triclinic HgCdMgSeTe2 (No. 1) by HSE => mean interatomic distance between magnesium and its 4 nearest neighbouring atoms 2.708 Å
Cd2MgZn3Te6 (P1) by r²SCAN => mean interatomic distance between magnesium and its 4 nearest neighbouring atoms 2.778 Å
monoclinic Mg6SSe2Te3 (No. 6) by r²SCAN => mean interatomic distance between magnesium and its 4 nearest neighbouring atoms 2.670 Å
MgCd3As8 (C222) by r²SCAN => mean interatomic distance between magnesium and its 4 nearest neighbouring atoms 2.683 Å
CsMg2Cl5 (C2) by GGA-PBEsol => mean interatomic distance between magnesium and its 4 nearest neighbouring atoms 2.342 Å
monoclinic MgCaAsN3 (No. 4) by r²SCAN => mean interatomic distance between magnesium and its 4 nearest neighbouring atoms 2.082 Å, mean interatomic distance between calcium and its 4 nearest neighbouring atoms 2.422 Å
Mg3ZnGe4As8 (P1) by HSE => mean interatomic distance between magnesium and its 4 nearest neighbouring atoms 2.610 Å
triclinic CdMg2PbTeSSe2 (No. 1) by r²SCAN => mean interatomic distance between magnesium and its 4 nearest neighbouring atoms 2.620 Å
monoclinic Sn2In2CdMg3Sr2 (No. 5) by GGA-PBEsol => mean interatomic distance between magnesium and its 4 nearest neighbouring atoms 2.892 Å, mean interatomic distance between cadmium and its 4 nearest neighbouring atoms 2.914 Å
triclinic Sn2BeMgP2As2 (No. 1) by HSE => mean interatomic distance between magnesium and its 4 nearest neighbouring atoms 2.545 Å
Ti8MgCd3 (C2/m) by GGA-PBEsol => mean interatomic distance between magnesium and its 4 nearest neighbouring atoms 2.815 Å, mean interatomic distance between cadmium and its 4 nearest neighbouring atoms 2.815 Å
monoclinic Sn2Mg2P3Sb (No. 5) by HSE => mean interatomic distance between magnesium and its 4 nearest neighbouring atoms 2.618 Å
triclinic magnesium zinc indium selenide (MgZn2In2Se6) (No. 1) by GGA-PBEsol => mean interatomic distance between magnesium and its 4 nearest neighbouring atoms 2.579 Å
monoclinic MgCa7SeSTe6 (No. 6) by r²SCAN => mean interatomic distance between magnesium and its 4 nearest neighbouring atoms 2.727 Å, mean interatomic distance between calcium and its 4 nearest neighbouring atoms 3.055 Å
monoclinic beryllium magnesium cadmium selenide (Be3MgCd2Se6) (No. 5) by r²SCAN => mean interatomic distance between magnesium and its 4 nearest neighbouring atoms 2.547 Å, mean interatomic distance between cadmium and its 4 nearest neighbouring atoms 2.618 Å
Sr3Mg2CoO6 (C2) by r²SCAN => mean interatomic distance between magnesium and its 4 nearest neighbouring atoms 1.944 Å, mean interatomic distance between cobalt and its 4 nearest neighbouring atoms 1.966 Å
monoclinic magnesium zinc selenide (MgZn2Se3) (No. 8) by r²SCAN => mean interatomic distance between magnesium and its 4 nearest neighbouring atoms 2.549 Å, mean interatomic distance between zinc and its 4 nearest neighbouring atoms 2.469 Å
orthorhombic ZnMgHg4Se4Te2 (No. 21) by r²SCAN => mean interatomic distance between magnesium and its 4 nearest neighbouring atoms 2.609 Å
monoclinic Pb4CdMgS2Se4 (No. 8) by r²SCAN => mean interatomic distance between magnesium and its 4 nearest neighbouring atoms 2.560 Å, mean interatomic distance between cadmium and its 4 nearest neighbouring atoms 2.651 Å